Simulation summary

amorphous WO3, Re on W's site by hybrid DFT (HSE06) (remark: this method failed its lab check; a learned potential made the glass) → site-to-site standard deviation of the ε(+1/0) transition level relative to the valence band maximum 0.50 eV, site-to-site standard deviation of the ε(0/-1) transition level relative to the valence band maximum 0.35 eV
a-In0.83Zn0.17Ox by r²SCAN with HSE06's shift (remark: a learned potential made the glass) → index of refraction (n) for 633 nm light 2.171
a-In0.67Sn0.33O1.67 by r²SCAN with HSE06's shift (remark: a learned potential made the glass) → index of refraction (n) for 633 nm light 2.125
a-Si0.6Y0.4O1.8 by DFT (r2SCAN) (remark: a learned potential made the glass) → formation energy -3.264 eV per atom
amorphous Fe67B26P7 by DFT (r2SCAN) (remark: a learned potential made the glass; this method failed its lab check) → phononic thermal conductivity kph at 300 K 0.81 W/m·K
a-Ta0.79Si0.12La0.09O2.35 by r²SCAN+rVV10 (remark: a learned potential made the glass) → Cahill-Pohl lower limit to the thermal conductivity at 300 K 0.74 W/m·K, Cahill–Pohl κ_min in the high-temperature limit 0.79 W/m·K, compressional wave velocity 3.92 km s⁻¹, transverse acoustic velocity 2.25 km s⁻¹
amorphous Ge25Se60Te15 by r²SCAN+rVV10 (remark: a learned potential made the glass; this method failed its lab check; its conductivities tend to be low) → κAF at 600 K 0.135 W/m·K
a-Al0.57Si0.43O1.715 by r²SCAN+rVV10 (remark: a learned potential made the glass; this method failed its lab check; its conductivities tend to be low) → κAF at 600 K 1.33 W/m·K
Ni0.5Ti0.28B0.22 metallic glass by DFT (r2SCAN) (remark: a learned potential made the glass) → mass density (ρ) 6.79 g/cm^3
amorphous silicon zirconium oxynitride (Zr/(Si+Zr) = 0.1, N/(N+O) = 0.76) by r²SCAN+rVV10 (remark: a learned potential made the glass; this method failed its lab check; its conductivities tend to be low) → κAF at 100 K 0.428 W/m·K, κAF at 150 K 0.685 W/m·K, κAF at 200 K 0.887 W/m·K, κAF at 250 K 1.04 W/m·K, κAF at 400 K 1.32 W/m·K, κAF at 500 K 1.41 W/m·K
Co0.6Fe0.29Nb0.11 metallic glass by DFT (r2SCAN) (remark: a learned potential made the glass; some cells are partly ordered) → mass density (ρ) 8.54 g/cm^3
a-Si0.53B0.36Zr0.11O1.82 by r²SCAN+rVV10 (remark: a learned potential made the glass; the cells have voids) → harmonic phonon specific heat at 100 K 0.266 J/(g K), harmonic phonon specific heat at 150 K 0.402 J/(g K), harmonic phonon specific heat at 200 K 0.519 J/(g K), harmonic phonon specific heat at 250 K 0.618 J/(g K), harmonic phonon specific heat at 300 K 0.703 J/(g K), harmonic phonon specific heat at 400 K 0.835 J/(g K)
a-Ge0.16Se0.54S0.3 by r²SCAN+rVV10 (remark: a learned potential made the glass) → harmonic phonon specific heat at 500 K 0.379 J/(g K), harmonic phonon specific heat at 600 K 0.382 J/(g K)
a-Si0.45Al0.42Hf0.13O1.79 by r²SCAN+rVV10 (remark: a learned potential made the glass; this method failed its lab check; its conductivities tend to be low) → κAF at 600 K 1.04 W/m·K
a-Ge0.22Se0.78 by r²SCAN+rVV10 (remark: a learned potential made the glass; this method failed its lab check; its conductivities tend to be low) → κAF at 100 K 0.118 W/m·K, κAF at 150 K 0.126 W/m·K, κAF at 200 K 0.130 W/m·K, κAF at 250 K 0.131 W/m·K, κAF at 400 K 0.134 W/m·K, κAF at 500 K 0.134 W/m·K
a-La0.6Si0.35Y0.05O1.675 by DFT (r2SCAN) (remark: a learned potential made the glass) → formation energy -3.473 eV per atom